Simulation summary

PBE run on (110) vacancy-ordered double perovskite cesium hexabromoplatinate surface, 15.6 Å thick film finished: VBM depth below vacuum = 6.35 eV
PBE run on (11-20) AlAsGaN surface (P3m1), 3.6 Å thick film finished: calculated Eg^dir = 2.166 eV
WC run on CdSb (Pbca), Al substituting for Cd, 12.5% Al finished: calculated gap between the highest occupied and lowest unoccupied levels = 0.000 eV
PBEsol run on CdZnSSe (P3m1), (11-20) surface, 4.0 Å film finished: mean NN distance = 2.332 Å, separation of the film's two opposite outermost atomic planes = 2.795 Å, minimum distance between any two atoms = 2.243 Å
PBE run on (001) B1 lead sulfide surface, 18.1 Å thick film finished: mean NN distance = 2.788 Å, separation of the film's two opposite outermost atomic planes = 14.96 Å, minimum distance between any two atoms = 2.760 Å
PET-OMat-S (machine-learned potential) run on ordered Ge₀.₇₅Si₀.₂₅O₂ (P2/m), V(Ge)[0] defect (site 2 of 2), pure-element reservoirs, 48-atom supercell finished: E_f = 11.08 eV
PBEsol run on D023 ZrAl3 (I4/mmm), (100) surface, 10.0 Å film finished: electron work function = 4.32 eV; vs measured: ZrAl3 (phase not stated): work function 3.31 eV (1400 K, approximate)
PBE run on (110) B2 AuMg surface (Pm-3m), 4.7 Å thick film finished: surface formation energy = 0.81 J/m^2